1. NiZn4O5 [No. 1]: r2SCAN+U (remark: the magnetic order is undecided) maximum atomic magnetic moment μ_max 1.66 μ_B, saturation magnetic polarisation Js 0.20 T, energy by which FM order is favored over the best competing order 0.0 meV per magnetic atom
2. Nb2TiZr3N [No. 227]: r2SCAN meta-GGA maximum atomic magnetic moment μ_max 0.78 μ_B, saturation magnetic polarisation Js 0.13 T, absolute spin polarisation at the Fermi level 4 %, energy by which FM order is favored over the best competing order 13 meV per magnetic atom
3. TaTiO4 [No. 65]: r2SCAN+rVV10 maximum atomic magnetic moment μ_max 0.47 μ_B, saturation magnetic polarisation Js 0.15 T, absolute spin polarisation at the Fermi level 73 %, energy by which FM order is favored over the best competing order 4.3 meV per magnetic atom
4. VMg2O3 [No. 164]: r2SCAN+U maximum atomic magnetic moment μ_max 2.18 μ_B, saturation magnetic polarisation Js 0.00 T, energy by which FM order is favored over the best competing order -272 meV per magnetic atom